compound & symmetry & case & functional & remark & result \\
\hline
Cu$_2$Co$_2$In$_3$Sn & Pmm2 & - & r2SCAN & - & density of electronic states g(E) within roughly 0.2 eV on either side of the Fermi level 0.479 states/eV per atom; degree of spin polarisation around E$_F$ -26.28 %; maximum site-projected spin moment 1.519 μ_B \\
Nb3Mo5 & P4/mmm & - & HSE06 & - & density of electronic states g(E) within roughly 0.2 eV on either side of the Fermi level 0.385 states/eV per atom; Hill shear modulus 110.0 GPa; VRH-averaged elastic modulus E 287.6 GPa; second-order elastic constant C$_{11}$ 468.4 GPa; second-order elastic constant C$_{12}$ 134.5 GPa; second-order elastic constant C$_{13}$ 147.7 GPa \\
V & Im-3m & +2.25% uniaxial strain along [111], other dimensions held & LDA & - & density of electronic states g(E) within roughly 0.2 eV on either side of the Fermi level 1.758 states/eV per atom; average Fermi velocity 4.031 10⁵ m/s; elastic strain energy 4.469 meV atom⁻¹; applied uniaxial stress (σ > 0 for tension) 5.020 GPa \\
CdV2Se4 & C2/m & - & r2SCAN & - & density of electronic states g(E) within roughly 0.2 eV on either side of the Fermi level 0.468 states/eV per atom \\
BaSrCo$_4$C$_4$ & I422 & - & r2SCAN+rVV10 & - & density of electronic states g(E) within roughly 0.2 eV on either side of the Fermi level 0.495 states/eV per atom \\
TiNbC$_2$ & P4/mmm & - & r2SCAN & - & density of electronic states g(E) within roughly 0.2 eV on either side of the Fermi level 0.306 states/eV per atom; average Fermi velocity 6.748 10⁵ m/s \\
RhCo$_6$Pt & P$\bar{6}$m2 & - & optB86b-vdW & - & density of electronic states g(E) within roughly 0.2 eV on either side of the Fermi level 0.832 states/eV per atom; degree of spin polarisation around E$_F$ -41.76 %; maximum site-projected spin moment 1.722 μ_B \\
L10 NbIr & - & (100) in-plane biaxial strain of -2.4% & r2SCAN & - & density of electronic states g(E) within roughly 0.2 eV on either side of the Fermi level 0.760 states/eV per atom; average Fermi velocity 6.450 10⁵ m/s; average in-plane stress (σ$_{xx}$ + σ$_{yy}$)/2 (tensile > 0) -13.14 GPa \\
Ca$_3$Au$_2$AgTl$_3$ & P$\bar{6}$2m & (0001) in-plane biaxial strain of +3%, no out-of-plane cell relaxation & r2SCAN & doubtful & density of electronic states g(E) within roughly 0.2 eV on either side of the Fermi level 0.525 states/eV per atom; elastic strain energy 16.22 meV atom⁻¹ \\
Nb$_2$Ru & I4/mmm & - & PBEsol & - & density of electronic states g(E) within roughly 0.2 eV on either side of the Fermi level 0.914 states/eV per atom; average Fermi velocity 4.020 10⁵ m/s \\
B2 VRu & Pm-3m & started as P4/mmm & LDA & - & density of electronic states g(E) within roughly 0.2 eV on either side of the Fermi level 1.568 states/eV per atom; average Fermi velocity 3.183 10⁵ m/s; Hill shear modulus 81.95 GPa; VRH-averaged elastic modulus E 224.5 GPa; second-order elastic constant C$_{11}$ 358.2 GPa; second-order elastic constant C$_{12}$ 251.4 GPa \\
HfPdNiAl & P$\bar{6}$m2 & - & r2SCAN & - & density of electronic states g(E) within roughly 0.2 eV on either side of the Fermi level 0.557 states/eV per atom \\
Ag7Al & Fmmm & - & r2SCAN+SOC & - & density of electronic states g(E) within roughly 0.2 eV on either side of the Fermi level 0.271 states/eV per atom \\
Hf$_4$Fe$_3$Pt & Pmmm & - & WC & - & density of electronic states g(E) within roughly 0.2 eV on either side of the Fermi level 0.633 states/eV per atom; degree of spin polarisation around E$_F$ 50.18 %; maximum site-projected spin moment 0.857 μ_B \\
Pd$_3$CoPtNi$_5$ & Pm & - & r2SCAN & - & density of electronic states g(E) within roughly 0.2 eV on either side of the Fermi level 1.000 states/eV per atom; degree of spin polarisation around E$_F$ -70.67 %; maximum site-projected spin moment 2.018 μ_B \\
NiAu2In3 & P3m1 & - & WC & - & density of electronic states g(E) within roughly 0.2 eV on either side of the Fermi level 0.403 states/eV per atom \\
Sr$_2$RhCoSi$_2$ & P$\bar{4}$m2 & - & LDA & - & density of electronic states g(E) within roughly 0.2 eV on either side of the Fermi level 0.520 states/eV per atom \\
CuGa2S4 & P-3m1 & - & LDA & - & density of electronic states g(E) within roughly 0.2 eV on either side of the Fermi level 0.380 states/eV per atom \\
Ge4SiC5 & Cm & +1% uniaxial strain along [010] & WC & doubtful & density of electronic states g(E) within roughly 0.2 eV on either side of the Fermi level 0.103 states/eV per atom \\
Ta$_2$Au$_3$ & I4/mmm & uniaxial [100] strain of +1% & r2SCAN & - & density of electronic states g(E) within roughly 0.2 eV on either side of the Fermi level 0.560 states/eV per atom; elastic strain energy 1.229 meV atom⁻¹; applied uniaxial stress (σ > 0 for tension) 2.210 GPa \\
Cu$_4$AgAl$_5$ & P4/mmm & uniaxial [110] strain of +2.4% & MVS & - & density of electronic states g(E) within roughly 0.2 eV on either side of the Fermi level 0.275 states/eV per atom \\
Sc$_2$SbO$_2$ & I4/mmm & - & PBEsol+SOC & - & density of electronic states g(E) within roughly 0.2 eV on either side of the Fermi level 0.122 states/eV per atom \\
Ti$_2$SnN & P6$_3$/mmc & (0001) in-plane biaxial strain of +1% & PBEsol & - & density of electronic states g(E) within roughly 0.2 eV on either side of the Fermi level 0.700 states/eV per atom; elastic strain energy 1.939 meV atom⁻¹; average in-plane stress (σ$_{xx}$ + σ$_{yy}$)/2 (tensile > 0) 2.581 GPa \\
TiCu$_2$ & Cmcm & - & HSEsol & - & density of electronic states g(E) within roughly 0.2 eV on either side of the Fermi level 0.337 states/eV per atom; degree of spin polarisation around E$_F$ -7.03 %; maximum site-projected spin moment 0.898 μ_B \\